Compound & Symmetry & Theory & Computed widest gap near the Fermi level [eV] & Computed gap between filled and empty levels [eV] \\
\hline
ordered Ba0.5Sr0.5Hf0.5Ti0.5O3 & F-43m, cubic & r2SCAN+D3(BJ) & 2.976 & 2.976 \\